We ran TASK on lutetium orthoniobate (space group P2/c) (keeping the BiNbO4 lattice) and found that its calculated minimum direct energy gap is 4.563 eV.
We ran PBEsol on HfVO4 (space group I41md) (+0.5% [100] uniaxial strain) and found that its mean atomic volume is 11.0 Å³/atom.
We ran MACE-MPA-0 (machine-learned potential) on CrAu2 (space group I4/mmm) (+1.2% [001] uniaxial strain) and found that its elastic strain energy is 0.765 meV/atom and its σ (uniaxial, tension positive) is 1.135 GPa.
We ran PBEsol on Bi2SO5 (space group P1) (at 5 GPa) and found that its reciprocal of the direction-averaged inverse hole effective mass is 1.499 m_e.